Simulation summary

| Crystal | Space group | Case | Theory | Ionisation energy [eV] |
|---|---|---|---|---|
| β-Si3N4 | P63/m | (0001) surface, 5.9 Å film | DFT (PBEsol) | 6.19 |
| yttrium hafnate | C2/m, no. 12 | (010) face, 14.1 Å film | r2SCAN meta-GGA | 5.82 |
| InNbO4 | P2/c | (001) surface, 10.3 Å film | DFT (PBEsol) | 6.78 |
| YAgTe2 | P-421m | (100) surface, 10.4 Å film | DFT (PBEsol) | 5.19 |
| SnGeO4 | Cmmm | (010) surface, 10.0 Å film | DFT (PBE) | 7.17 |
| lanthanum yttrium oxide | - | slab model of the (010) surface, about 8 Å thick (on the ordered crystal's own axes) | HSE06@PBE | 5.42 |
| AlNbO4 | Cmmm | (010) surface, 9.7 Å film | DFT-LDA | 7.36 |
| SnSiC2 | R3m, no. 160 | (11-20) face, 5.0 Å film | DFT-LDA | 5.03 |